First-principles data

DFT-PBEsol gives ordered Ta₀.₅Nb₀.₅N (Imm2) ((001) in-plane biaxial strain of +1.6%) a volume of 10.9 Å³/atom.